Calculated properties

cubic CrMn2Fe (space group Fm-3m)
functional: DFT-r2SCAN
nearest-neighbour bond length d(Cr–Mn): 2.54 Å
nearest-neighbour bond length d(Mn–Fe): 2.54 Å

La4Ru2Zn3 (space group C2/m)
functional: DFT-r2SCAN
unscreened Drude plasma energy: 2.76 eV
smallest principal value of unscreened ħω_p: 2.08 eV
energy of the lowest plasmon mode: 11.59 eV
solar energy absorption of an opaque layer: 44 %
T_lum (film thickness 10 nm): 25 %
hyperbolic window width: 0.00 eV

tetragonal TiTa5W4 (space group P4/mmm)
functional: DFT-r2SCAN
average Bader volume per Ti atom: 11.8 Å3
average Bader volume per Ta atom: 16.3 Å3
average Bader volume per W atom: 19.2 Å3

monoclinic Na3NpSn2Se6 (space group C2/m)
functional: r2SCAN+rVV10
largest sphere-integrated spin magnetic moment: 3.08 μB

Ba3CeVS6 (space group R-3c)
functional: r2SCAN+rVV10
μ_0M_s: 0.12 T

orthorhombic LaGe5 (space group Immm)
functional: DFT-r2SCAN
remark: metallic, and in good metals electrons carry most of the heat
carrier thermal conductivity at 300 K according to the Wiedemann–Franz law: 20 W/mK
Pugh's ductility index (B/G): 1.75
longitudinal acoustic velocity: 4.46 km/s
transverse speed of sound: 2.54 km/s
mean sound velocity vm: 2.82 km/s
Debye temperature θD: 304 K
lower limit of lattice thermal conductivity: 0.69 W/mK

tetragonal BaYSe2F (space group P4/mmm)
functional: DFT-HSE06
calculated minimum direct band gap: 2.66 eV
calculated band gap with SOC: 2.36 eV

CsRb3Hg2Pb2 (space group Pm)
functional: r2SCAN shifted to the HSE06 gap + spin-orbit coupling
calculated absorption onset relative to the band gap: 0.24 eV
direct-transition absorption onset at α = 10 × 10⁴ cm⁻¹: 1.25 eV
absorption coefficient at 589 nm from direct transitions: 66 per μm
ideal solar cell efficiency for a 0.5 μm thick absorber with direct absorption only: 12.9 %

Fe4O5F3 (space group P1)
functional: r2SCAN+U
magnetic moment: 0.00 μB/atom

cubic Fr2NaGdBr6 (space group Fm-3m)
functional: DFT-HSE06
calculated minimum direct band gap: 5.28 eV
calculated band gap with SOC: 5.04 eV

monoclinic Sr3Pd2Sb4 (space group C2/m)
functional: r2SCAN+rVV10
remark: metallic, and in good metals electrons carry most of the heat
Pugh's ductility index (B/G): 2.00
longitudinal acoustic velocity: 3.81 km/s
transverse speed of sound: 2.09 km/s
mean sound velocity vm: 2.33 km/s
Debye temperature θD: 227 K
lower limit of lattice thermal conductivity: 0.48 W/mK

monoclinic K3NaRu2O8 (space group C2/c)
functional: r2SCAN shifted to the HSE06 gap
589 nm index of refraction with vibration direction approximately normal to (100): 1.99
index of refraction along b at a wavelength of 589 nm: 2.00
589 nm refractive index for polarization 7° off the c-axis: 2.03

tetragonal Li2TlBr3 (space group P-4m2)
functional: r2SCAN+rVV10
electric field gradient (EFG) Vzz at lithium nuclei: 0.008 ×10²¹ V/m²
η of the EFG at Li: 0.73
Li NQCC (absolute value): 0.0079 MHz
highest NQR transition frequency for Li: 0.0043 MHz
electric field gradient (EFG) Vzz at thallium nuclei: 0.118 ×10²¹ V/m²
η of the EFG at Tl: 0.00

monoclinic FeNbO3F (space group P21/m)
functional: r2SCAN+U
iron 3d occupation number per atom: 6.1
normalized first moment of the occupied Fe 3d projected density of states about the VBM: -3.18 eV
niobium 4d occupation number per atom: 2.5
normalized first moment of the occupied Nb 4d projected density of states about the VBM: -5.18 eV
oxygen 2p occupation number per atom: 4.9
normalized first moment of the occupied O 2p projected density of states about the VBM: -3.90 eV

monoclinic Rb3PuCl7 (space group Cm)
functional: r2SCAN+rVV10
effective DOS Nv (T = 300 K): 3.7e+20 cm⁻³
ΔE to next VB (same spin): 0.22 eV
energy separation between the spin-up and spin-down valence-band maxima: 0.05 eV

tetragonal Cs2KV2F7 (space group I4/mmm)
functional: r2SCAN+U shifted to the HSE06 gap
direct-transition absorption onset at α = 1 × 10⁴ cm⁻¹: 4.34 eV
calculated absorption onset relative to the band gap: 0.71 eV
direct-transition absorption onset at α = 10 × 10⁴ cm⁻¹: 5.73 eV
absorption coefficient at 589 nm from direct transitions: 0.00 per μm
ideal solar cell efficiency for a 0.5 μm thick absorber with direct absorption only: 0.0 %